Simulation summary

tetragonal (P42/nmc) ZrO2 with Lu on 6.25% of the cation sites and compensating vacancies on 1.56% of the O sites, clamped to the polar phase's (111) plane at +2% biaxial strain, in its own lowest orientation, one quasi-random Zr30Lu2O63 cell; r2SCAN+rVV10; effective coordination number of lutetium: 7.4; average bond length lav of Lu: 2.291 angstrom